{"formula": "Ba₂Zn₂P₂O", "sg": "C2/m", "xc": "r2SCAN meta-GGA", "elastic constant (C46) [GPa]": 5.5}
{"formula": "SrCuF₆", "sg": "R-3m", "xc": "r2SCAN meta-GGA", "elastic constant (C11) [GPa]": 92.3, "elastic constant (C12) [GPa]": 52.6, "elastic constant (C13) [GPa]": 39.9, "elastic constant (C33) [GPa]": 165, "elastic constant (C44) [GPa]": 13.4, "elastic constant (C14) [GPa]": -8.6}